r²SCAN predicts that trigonal AsCaO6Pd (No. 149) has an rms vibrational amplitude of calcium along a single axis at T = 0 K of 0.049 Å, an rms vibrational amplitude of palladium along a single axis at T = 0 K of 0.031 Å, an rms vibrational amplitude of arsenic along a single axis at T = 0 K of 0.036 Å and an rms vibrational amplitude of oxygen along a single axis at T = 0 K of 0.055 Å.